First-principles data

| Crystal | Space group | Functional | Result |
|---|---|---|---|
| ordered WTe1.5Se0.5 | Pm, No. 6 | r²SCAN+rVV10 | u_rms(W) along a at 298 K 0.062 Å; r.m.s. amplitude of vibration of tungsten parallel to the b axis at 298 K 0.074 Å; rms displacement of W along c at 298 K 0.089 Å; u_rms(Te) along a at 298 K 0.079 Å; r.m.s. amplitude of vibration of tellurium parallel to the b axis at 298 K 0.080 Å; rms displacement of Te along c at 298 K 0.095 Å |
| Lu2Co(SO4)2(TeO3)2 | P-1 | r²SCAN+U | u_rms(O) along a at 298 K 0.109 Å; r.m.s. amplitude of vibration of oxygen parallel to the b axis at 298 K 0.113 Å; rms displacement of O along c at 298 K 0.112 Å |